First-principles data

At the r2SCAN level, YMn3Ni2 [Cmmm] shows a ΔHf of -0.2 eV/atom.